Computed values

clean α-Al2O3(0001), Al atom (bonded to C and 2 Cl, and to 3 O of the surface) of intact adsorbed AlMeCl2, coverage 0.73 per nm²; PBEsol ΔSCF on r2SCAN+rVV10 geometries (remark: its lab check passed, but had no case like this; its calibration, in a metal, may not carry over); core-level Al 2p3/2 binding energy (from the vacuum level of the adsorbate-free surface, calibrated to one measured line): 80.05 eV
bare Al(111) slab, surface Al atom (bonded to 9 Al, and to W of the adsorbate; level with the adsorbate-free surface's top heavy atom) beside intact adsorbed WF6, coverage 0.91 per nm²; PBEsol ΔSCF on r2SCAN+rVV10 geometries (remark: its lab check passed, but had no case like this; partly dissociated, with a bond stretched by over 18%; at best metastable, as a reacted form is lower); core-level Al 2p3/2 binding energy (from the Fermi level, calibrated to one measured line): 72.37 eV; core-level Al 2p3/2 binding-energy shift (relative to the substrate's own line): -0.28 eV
F/AlN(0001) at θ = 0.75 F per surface Al, surface Al atom (bonded to 3 N; 1.8 Å below the adsorbate-free surface's top heavy atom) beside intact adsorbed EtSH, coverage 1.00 per nm²; r2SCAN ΔSCF on r2SCAN+rVV10 geometries (remark: its lab check passed, but had no case like this; the slab has an unscreened polarization field; the slab's own field lowers the top's lines by roughly 0.55 eV against the substrate's; its calibration, in a metal, may not carry over; a bond of the surface opens); core-level Al 2p3/2 binding energy (from the vacuum level of the adsorbate-free surface, calibrated to one measured line): 80.78 eV